DFT results

According to r2SCAN+rVV10, the Mössbauer hyperfine parameters of 119Sn in In4Se4Sn (Pa-3, No. 205) has an isomeric shift of Sn referred to CaSnO3 or SnO2 of 1.91 mm/s, a Mössbauer quadrupole splitting of tin of 0.00 mm/s, an electric field gradient V_zz at Sn of -0.021 ×10²¹ V/m² and a Sn quadrupolar asymmetry parameter η_Q of 0.00.
According to r²SCAN, the Mössbauer hyperfine parameters of 119Sn in O8PdSn2Sr2 (C2/m, No. 12) has an isomeric shift of Sn referred to CaSnO3 or SnO2 of 0.33 mm/s, a Mössbauer quadrupole splitting of tin of -0.85 mm/s, an electric field gradient V_zz at Sn of 9.83 ×10²¹ V/m² and a Sn quadrupolar asymmetry parameter η_Q of 0.50.
At the r²SCAN level, the Mössbauer hyperfine parameters of 119Sn in MgRhRuSn (F-43m, No. 216) shows an isomeric shift of Sn referred to CaSnO3 or SnO2 of 1.21 mm/s and a Mössbauer quadrupole splitting of tin of 0.00 mm/s.
At the r²SCAN level, the 119Sn Mössbauer spectrum of La2Ir4SnSb3 (P-4m2) shows an isomeric shift of Sn referred to CaSnO3 or SnO2 of 1.53 mm/s, a Mössbauer quadrupole splitting of tin of 0.88 mm/s, an electric field gradient V_zz at Sn of -10.6 ×10²¹ V/m² and a Sn quadrupolar asymmetry parameter η_Q of 0.00.
According to r2SCAN+rVV10, the Mössbauer hyperfine parameters of 119Sn in Ge2SSe2Sn (Cmc2_1, No. 36) has an isomeric shift of Sn referred to CaSnO3 or SnO2 of 3.29 mm/s, a Mössbauer quadrupole splitting of tin of -0.99 mm/s, an electric field gradient V_zz at Sn of 11.4 ×10²¹ V/m² and a Sn quadrupolar asymmetry parameter η_Q of 0.51.
According to r2SCAN+rVV10, the Mössbauer hyperfine parameters of 119Sn in Cl6Mn2Sn (P-31m, No. 162) has an isomeric shift of Sn referred to CaSnO3 or SnO2 of 4.37 mm/s, a Mössbauer quadrupole splitting of tin of 0.02 mm/s, an electric field gradient V_zz at Sn of -0.22 ×10²¹ V/m² and a Sn quadrupolar asymmetry parameter η_Q of 0.00.
At the r²SCAN level, the Mössbauer hyperfine parameters of 119Sn in AuHf6Sn (Pm-3, No. 200) shows an isomeric shift of Sn referred to CaSnO3 or SnO2 of 1.47 mm/s and a Mössbauer quadrupole splitting of tin of 0.00 mm/s.
According to r2SCAN+rVV10, the Mössbauer hyperfine parameters of 119Sn in Ag2CdSSnTe3 (Cm, No. 8) has an isomeric shift of Sn referred to CaSnO3 or SnO2 of 1.84 mm/s, a Mössbauer quadrupole splitting of tin of 0.17 mm/s, an electric field gradient V_zz at Sn of -1.79 ×10²¹ V/m² and a Sn quadrupolar asymmetry parameter η_Q of 0.91.
According to r²SCAN, the Mössbauer hyperfine parameters of 119Sn in Fe2NbSn (Fm-3m, No. 225) has an isomeric shift of Sn referred to CaSnO3 or SnO2 of 1.18 mm/s, a Mössbauer quadrupole splitting of tin of 0.07 mm/s, an electric field gradient V_zz at Sn of -0.89 ×10²¹ V/m² and a Sn quadrupolar asymmetry parameter η_Q of 0.00.
At the r²SCAN level, the Mössbauer hyperfine parameters of 119Sn in FrO3RbSn (C2/c, No. 15) shows an isomeric shift of Sn referred to CaSnO3 or SnO2 of 0.49 mm/s, a Mössbauer quadrupole splitting of tin of -0.97 mm/s, an electric field gradient V_zz at Sn of 10.3 ×10²¹ V/m² and a Sn quadrupolar asymmetry parameter η_Q of 0.95.
At the r²SCAN level, the 119Sn Mössbauer spectrum of Au4In2Sn (R-3m) shows an isomeric shift of Sn referred to CaSnO3 or SnO2 of 2.42 mm/s, a Mössbauer quadrupole splitting of tin of 0.52 mm/s, an electric field gradient V_zz at Sn of -6.27 ×10²¹ V/m² and a Sn quadrupolar asymmetry parameter η_Q of 0.00.
At the r²SCAN level, the Mössbauer hyperfine parameters of 119Sn in O9Si3SnSr (P-6c2, No. 188) shows an isomeric shift of Sn referred to CaSnO3 or SnO2 of -0.16 mm/s, a Mössbauer quadrupole splitting of tin of 0.02 mm/s, an electric field gradient V_zz at Sn of -0.20 ×10²¹ V/m² and a Sn quadrupolar asymmetry parameter η_Q of 0.00.
At the r2SCAN+rVV10 level, the Mössbauer hyperfine parameters of 119Sn in FO3PSn (P2_1/c, No. 14) shows an isomeric shift of Sn referred to CaSnO3 or SnO2 of 3.46 mm/s, a Mössbauer quadrupole splitting of tin of 2.00 mm/s, an electric field gradient V_zz at Sn of -24.0 ×10²¹ V/m² and a Sn quadrupolar asymmetry parameter η_Q of 0.21.
At the r2SCAN+rVV10 level, the Mössbauer hyperfine parameters of 119Sn in C2N2S2Sn (P-1, No. 2) shows an isomeric shift of Sn referred to CaSnO3 or SnO2 of 3.53 mm/s, a Mössbauer quadrupole splitting of tin of 1.43 mm/s, an electric field gradient V_zz at Sn of -17.2 ×10²¹ V/m² and a Sn quadrupolar asymmetry parameter η_Q of 0.09.
At the r²SCAN level, the Mössbauer hyperfine parameters of 119Sn in Ir5Sc6Sn (Immm, No. 71) shows an isomeric shift of Sn referred to CaSnO3 or SnO2 of 1.96 mm/s, a Mössbauer quadrupole splitting of tin of 0.09 mm/s, an electric field gradient V_zz at Sn of -0.99 ×10²¹ V/m² and a Sn quadrupolar asymmetry parameter η_Q of 0.45.
At the r²SCAN level, the Mössbauer hyperfine parameters of 119Sn in InSn4V (P4/mcc, No. 124) shows an isomeric shift of Sn referred to CaSnO3 or SnO2 of 2.43 mm/s, a Mössbauer quadrupole splitting of tin of 1.61 mm/s, an electric field gradient V_zz at Sn of -18.0 ×10²¹ V/m² and a Sn quadrupolar asymmetry parameter η_Q of 0.71.